Simulation summary

rev-vdW-DF2//r2SCAN+rVV10 run on pristine Cu(111), inhibitor layer of benzaldehyde (bound by benzaldehyde → C7H5O* + ½ H2), 1.48 nm² cell (remark: r2SCAN+rVV10 missed its lab check on layers' densities and losses; this layer may not form) finished: reaction energy per newly adsorbed molecule as the surface density rises from 0 to 0.7 molecules/nm² = 0.10 eV, reaction energy per newly adsorbed molecule as the surface density rises from 0.7 to 1.3 molecules/nm² = 0.01 eV, reaction energy per newly adsorbed molecule as the surface density rises from 1.3 to 2 molecules/nm² = -0.08 eV, reaction energy per newly adsorbed molecule as the surface density rises from 2 to 2.7 molecules/nm² = -0.19 eV, reaction energy per newly adsorbed molecule as the surface density rises from 2.7 to 3.4 molecules/nm² = -0.30 eV, reaction energy per newly adsorbed molecule as the surface density rises from 3.4 to 4 molecules/nm² = -0.43 eV
rev-vdW-DF2//r2SCAN+rVV10 run on amorphous SiO2 film surface with an areal OH density of 4.1/nm², inhibitor layer of phenol (bound by phenol + OH* → C6H5O* + H2O), 1.45 nm² cell (remark: r2SCAN+rVV10 missed its lab check on layers' densities and losses; one patch of a glass that a learned potential made; the slab has a lower form; this layer may not form) finished: reaction energy per newly adsorbed molecule as the surface density rises from 0 to 0.7 molecules/nm² = -0.28 eV, reaction energy per newly adsorbed molecule as the surface density rises from 0.7 to 1.4 molecules/nm² = -0.04 eV, reaction energy per newly adsorbed molecule as the surface density rises from 1.4 to 2.1 molecules/nm² = 0.04 eV, reaction energy per newly adsorbed molecule as the surface density rises from 2.1 to 2.8 molecules/nm² = -0.19 eV, reaction energy per newly adsorbed molecule as the surface density rises from 2.8 to 3.4 molecules/nm² = -0.22 eV, reaction energy per newly adsorbed molecule as the surface density rises from 3.4 to 4.1 molecules/nm² = 0.27 eV
r2SCAN+rVV10 on rev-vdW-DF2 geometries run on bare monoclinic HfO2(001), ordered monolayer of the carboxylic acid C19H38O2 (R-COOH → RCOO* + H*, R = octadecyl, H* on a surface anion) (remark: not checked against measurements; a small difference, which magnifies errors; at one density or more, includes a rearrangement of the surface) finished: differential reaction energy per molecule from 2.53 to 3.79 molecules/nm² (negative = favorable) = -4.0 eV
optB88-vdW//r2SCAN+rVV10 run on bare Ru(0001), inhibitor layer of butylphosphonic acid (bound by BuPO3H2 → PC4H10O3* + ½ H2), 1.57 nm² cell (remark: r2SCAN+rVV10 missed its lab check on layers' densities and losses) finished: reaction energy per newly adsorbed molecule as the surface density rises from 0 to 0.6 molecules/nm² = -2.03 eV, reaction energy per newly adsorbed molecule as the surface density rises from 0.6 to 1.3 molecules/nm² = -2.69 eV, reaction energy per newly adsorbed molecule as the surface density rises from 1.3 to 1.9 molecules/nm² = -2.57 eV, reaction energy per newly adsorbed molecule as the surface density rises from 1.9 to 2.5 molecules/nm² = -2.20 eV, reaction energy per newly adsorbed molecule as the surface density rises from 2.5 to 3.2 molecules/nm² = -2.50 eV, reaction energy per newly adsorbed molecule as the surface density rises from 3.2 to 3.8 molecules/nm² = -2.51 eV